| Crystal | Space group | Functional | Result |
|---|---|---|---|
| MgTiF₆ | R3̄, no. 148 | r²SCAN | ρ_calc 2.94 g cm⁻³; formation energy with respect to competing phases -62 meV atom⁻¹; cohesive energy (E_coh) 5.21 eV atom⁻¹ |
| Ti4C3N | R-3m | r²SCAN | theoretical E_gap 0.00 eV |
| Ba₈SrO₉ | I4/mmm, no. 139 | HSE | E_f -2.57 eV atom⁻¹ |
| SmAcBe₂O₅ | C2, no. 5 | r2SCAN, of the electrons alone, at long wavelengths | linear birefringence 0.067; refraction index 2.038 |